Simulation summary

Crystal & Symmetry & Case & Method & Remark & Result & experiment \\
\hline
In3Al3N5P & P3m1 & +1.6% biaxial strain in the (0001) plane & r²SCAN & - & lattice strain perpendicular to the (0001) planes -1.109 % & - \\
MoReS4 & P-6m2 & - & DFT-LDA & - & density of states within about 0.2 eV of the Fermi energy 0.551 states/eV per atom & - \\
zinc bismuth oxide (ZnBi2O6) & P4_2/mnm & +1% (001) biaxial strain & LAK & - & calculated band gap 0.00 eV & unstrained ZnBi2O6 (P42/mnm): optical gap = 1.7 eV (diffuse reflectance) \\
lanthanum yttrium chromium oxide (LaYCr2O6) & R3 & - & revPBE & - & largest local spin magnetic moment μ_spin 2.545 μ_B & - \\
BaCdPF & P4/nmm & - & GLLB-SC & - & calculated smallest valence-to-conduction band gap at the same k-point 1.967 eV & - \\
strontium tin arsenide (SrSn2As2) & R-3m & - & revPBE+D3(BJ) & without LO-TO splitting & highest phonon wavenumber at q = 0 (without LO–TO splitting) 197 cm⁻¹ & - \\
CsCl-type rubidium chloride & - & -0.5% (110) biaxial strain & GGA-PBEsol & - & minimum optical phonon frequency ω_min at the Γ point (imaginary modes negative) 101.0 cm⁻¹; ⟨ε∞⟩ 2.761 & unstrained RbCl (rock-salt, Fm-3m): electronic permittivity = 2.19 (square of optical refractive index) \\
IGZO (InGaZnO4) & R3m & ε_biax = +2% in the (0001) plane, all other strains zero & GGA-PBEsol & - & mean nearest-neighbour distance 2.007 Å; shortest O nearest-neighbour distance 1.952 Å; maximum first-shell bond length around oxygen 2.224 Å & - \\
titanium zirconium niobium nitride (Ti3ZrNb2N6) & P3m1 & in the Hf3ZrNb2N6 lattice & r²SCAN & - & calculated band gap 0.00 eV & - \\
barium calcium titanium oxide (BaCaTi2O6) & Amm2 & -0.5% (001) biaxial strain & rigid-ion Morse (force field) & doubtful & V/N 12.0 Å³/atom & - \\
SnSiO4 & F-43m & - & AM05 & - & minimum optical phonon frequency ω_min at the Γ point (imaginary modes negative) -142.3 cm⁻¹ & - \\
zirconium niobium tantalum nitride (ZrNb2TaN4) & Cm & - & MACE-MPA-0 (machine-learned potential) & - & VRH shear modulus G 137.9 GPa; polycrystalline Young's modulus (Hill) 363.9 GPa; Poisson's ratio (Hill) 0.319; polycrystalline longitudinal sound velocity 7.421 km s⁻¹; transverse sound velocity vt of the polycrystalline aggregate 3.823 km s⁻¹; Debye temperature derived from elastic moduli 567.9 K & - \\